Formula	Space group	Functional	Result
C10H6CuN4O4	P21/c	r2SCAN+rVV10	saturation magnetic polarisation J_s 0.048 T
IrGdSi3	I4mm, #107	r²SCAN	single-crystal elastic constant C11 222 GPa; single-crystal elastic constant C12 78.0 GPa; single-crystal elastic constant C13 96.7 GPa; single-crystal elastic constant C33 252 GPa; single-crystal elastic constant C44 69.8 GPa; single-crystal elastic constant C66 59.2 GPa
Al3Fe4Mn	P4/mmm, #123	r²SCAN	interband imaginary permittivity ε″ at 3 eV 16; interband imaginary permittivity ε″ at 5 eV 12
Rb3Cd2FeCl9	C2/m	r2SCAN+U+rVV10	electron mass 11° off the ab-plane normal 0.33 mₑ; m_e* perpendicular to that axis 0.31 mₑ
YNb2O5N	P1	HSE	theoretical E_g 3.89 eV
C6H2K2N2O4	Pnma	r2SCAN+rVV10 shifted to the HSE06 gap	refractive index n (λ → ∞) 1.71; electronic dielectric constant 2.92; n at 589 nm 1.74; birefringence in the long-wavelength limit 0.311; birefringence value (Δn) at λ = 589 nm 0.337; Abbe value 30
K3Np3SnS8	R-3m	r2SCAN+rVV10	μ_Np 3.49 μ_B
AgRh4Hf3	R-3m, #166	r²SCAN	electric field gradient V_zz at Ag 0.54 ×10²¹ V/m²; electric field gradient asymmetry η at the silver nucleus 0.00